Simulation summary

compound  space group  functional  ⁷⁹Br NQR frequency [MHz]
AlTeBr3Cl4  P3  r2SCAN+D4  255.3
alpha-TiNBr  -  r2SCAN+D4  51.37